Simulation summary

According to r2SCAN meta-GGA, the (0 1 0) facet of Ca2MnO4 (#55) (slab thickness = 9.2 Å) has a calculated band gap of 1.6 eV.
At the DFT-LDA level, the (11-20) facet of ordered Cd0.5Hg0.5S0.25Te0.75 (#160) (slab thickness = 11.2 Å) (remark: doubtful: it includes the strain energy of another functional's geometry) shows a surface energy of 0.3 J/m².
At the PET-OMAD-S (machine-learned potential) level, NbMo5 (#12) shows a bulk modulus of 242 GPa.
At the r2SCAN meta-GGA level, the (10-10) facet of TaWCo4 (#164) (slab thickness = 12.1 Å) shows a density of states within about 0.2 eV of the Fermi level of 1.292 states/eV per atom.
According to DFT (PBEsol), the (1 1 0) facet of CaLaAuZn (#216) (slab thickness = 10.3 Å) has a density of states within about 0.2 eV of the Fermi level of 0.822 states/eV per atom.
According to DFT (PBEsol), AgTlGeF6 (P312) has a shear modulus (Hill average) of 5.85 GPa, a Young's modulus (Hill average) of 16.32 GPa, an elastic constant C11 of 50.37 GPa and an elastic constant C12 of 43.01 GPa.
According to HISS, the (1 0 0) facet of ZrS2 (#11) (slab thickness = 9.6 Å) (remark: doubtful: it includes the strain energy of another functional's geometry) has a surface energy of 0.2 J/m².
At the HSE06 hybrid DFT level, Hf2Ti4In2C (#139) shows a density of states within about 0.4 eV of the Fermi level of 0.621 states/eV per atom.
According to r2SCAN meta-GGA, Au_Pt (10-fold site) in Fe3C-type Pt3Si (doped with 4.17% gold) has a lattice constant a of 5.713 Å, a lattice constant b of 7.537 Å, a lattice constant c of 5.551 Å, a mean distance from the doped site to its 2 nearest neighbours of 2.494 Å and a change in volume per atom of 0.640 %.
When Ni0.75Pt0.25 (alloy) is measured, the saturation moment per atom is 0.44 μB. According to HSE06 hybrid DFT, PtNi3 (#166) has a net moment of 0.7 μB per atom.
According to DFT (PBEsol), neutral V_Rb in ordered Cs0.25Rb0.25K0.5Cl (#10) (32-atom simulation cell) has a net spin moment of the cell of 0.985 μB and a largest spin moment on one atom of 0.108 μB.
According to r2SCAN meta-GGA, ordered AlP0.4As0.2Sb0.4 (#44) has an energy of formation of -0.5 eV per atom.